First-principles data

We ran PET-MAD-S 1.6 (machine-learned potential) on BaMgTe2 (space group R3m) and found that its single-crystal elastic constant C44 is 24.10 GPa, its Poisson's ratio (Voigt–Reuss–Hill average) is 0.272, its longitudinal wave speed c_L in a polycrystal is 3.711 km/s, its polycrystalline transverse sound velocity is 2.077 km/s and its Debye temperature from elastic wave velocities is 212.6 K.

We ran HSE06 hybrid DFT on tetragonal Sr2Fe2OS2Cl2 (space group I4/mmm) and found that its single-crystal elastic constant C44 is 25.17 GPa, its maximum site-projected spin moment is 3.571 Bohr magnetons and its Poisson's ratio (Voigt–Reuss–Hill average) is 0.306.